Calculated properties

rev-vdW-DF2 gives the surface dissociation step H2(ad) → 2 H(ad) on molybdenum(321) with a pre-existing chlorine coverage of 7.2 atoms per nm² (lateral cell area: 1.11 nm²) a H–H separation in the transition state of the bond undergoing scission of 1.15 Å, a magnitude of the TS imaginary frequency with the slab atoms held fixed of 922 cm⁻¹, a q_ads(TS), net Bader charge of -0.35 e and a ZPE difference between transition state and initial state of -0.10 eV.